First-principles data

formula; symmetry; measured; theory; calculated band gap [eV]
Ca4InO4Y2; I4/mmm; -; r2SCAN; 0.0
Sc5Se5Si; C2/m; -; r2SCAN+rVV10; 0.0
Al3InTe6; P3_1; -; G0W0 with spin-orbit coupling; 2.0
BaLaNO3Si; P2_12_12_1; -; HSE06; 4.3
Cd4O6Pt; R-3c; -; r2SCAN; 0.5
zinc-blende GaSb; F-43m; band gap = 0.7 eV (ZnS type, 298 K); r2SCAN+rVV10; 0.5
AgLi3Sr2Te4; P-3m1; -; HSE06; 2.6
Yb6Cu22Zn; Fm-3m; -; r2SCAN; 0.0
Al3GeN5Zn; Cm; -; BEEF-vdW; 2.9
PoO2 (polonium dioxide); Fm-3m; -; r2SCAN; 1.9
TlAt; Fm-3m; -; HSE06; 2.3
HgCd6Te7; R3; -; DD-r2SCANH with spin-orbit coupling; 1.3